Formula & Case & Method & Remark & Result \\
\hline
clean (111) surface of germanium in its 2×2 adatom reconstruction & reaction SiH2Br2(g) → SiH2Br* + Br* (dissociative adsorption; SiH2Br goes to the Ge rest atom and Br to the Ge adatom) at an adatom and the nearest rest atom (bare Ge and bare Ge), 1.66 nm² surface cell & HSE06-D3(BJ)//r²SCAN+rVV10 & not checked against measurements & binding energy before reaction (negative if bound) -0.68 eV; product energy referenced to the separated reactants -1.61 eV \\
(101)-oriented alpha-cristobalite SiO$_{2}$ with a silanol number of 4.9 OH/nm2 (all single silanols) & reaction Y-O-H* + Ti(OMe)4 → Y-O-Ti(OMe)3* + MeOH (next cycle's ligand exchange; following O-H* + YCp3 → O-Y(C5H5)2* + CpH and then O-Y(C5H5)2* + H2O → O-Y(C5H5)(OH)* + CpH and then O-Y(C5H5)(OH)* + H2O → O-Y(OH)2* + CpH; the grafted Y is bonded to three O and one OH of the surface), 1.63 nm² supercell & HSE06-D3(BJ)//r²SCAN+rVV10 & not checked against measurements; a surface group had already gained or lost an atom, unlike in the equation; the reference surface relaxed to a lower form; the starting fragment isn't quite the equation's & initial-state adsorption energy ΔE$_{ads}$ (negative if energetically favourable) -2.22 eV; ΔE from infinitely separated reactants to infinitely separated products -1.08 eV; energy of reaction ΔE$_{r}$ at the most favourable site studied (reactants and products both separated) -1.16 eV; ΔE$_{rxn}$ from separated reactants to products still adsorbed on the surface -1.55 eV; ΔE$_{des}$ (gaseous product) 0.47 eV \\